Simulation summary

| Compound | System | Theory | Remark | Result |
|---|---|---|---|---|
| bare Ru(0001) surface | recoil ejection of Ru from the surface, kick along the outward normal to the Ru atom, which has 9 Ru-Ru bonds to the surface and is outermost, 0.76 nm² cell at 0 K, one trajectory after a recoil of 8.643 eV | r2SCAN molecular dynamics | - | gain in potential energy (at 137.6 fs) 7.47 eV; gain in potential energy (at 173.6 fs) 7.80 eV; gain in potential energy (at 215.6 fs) 7.98 eV |
| aqueous conversion of [Co(NO2)(H2O)4]⁺ (octahedral, quartet, ligand bound by 2 O) to [Co(NO2)(H2O)5]⁺ (octahedral, quartet, ligand bound by 1 N) | balanced by liquid water; ligand, in any protonation state: nitrite | ωB97M-V/SMD//B3LYP-D4 with 12 explicit outer waters and a learned potential's vibrations | not checked against measurements; unsure by about 10 kJ/mol | standard Gibbs energy change at 25 °C 6.0 kJ/mol |
| dipolar dissociation (DD) channel e⁻ + CoF2 → F⁻ + [CoF]⁺ + e⁻ (gas phase) | - | PBE0-D3(BJ)//ωB97X-D3(BJ) | not checked against measurements | thermochemical threshold energy at 0 K 10.70 eV |
| amorphous indium gallium zinc oxide with an atomic ratio of In:Ga:Zn = 1:2:1 | O atom (neighbours Ga at 1.84 Å (which has 3 O), Zn at 1.96 Å (4 O), In at 2.23 Å (6 O); 3.27 Å from the defect) at an O vacancy (charge +1; the missing O was bonded to 2 In and 1 Ga; nearest metals Ga at 1.9 Å, In at 2.2 Å, In at 2.3 Å, Zn at 2.9 Å and In at 3.7 Å) | HSE06 on r2SCAN geometries | not checked against measurements; a learned potential made the glass; this form is never the stable one in HSE06 | isotropic ¹⁷O hyperfine coupling -32.6 MHz; principal ¹⁷O hyperfine value (smallest in size) -24.4 MHz; principal ¹⁷O hyperfine value (middle in size) -24.7 MHz; principal ¹⁷O hyperfine value (largest in size) -48.7 MHz |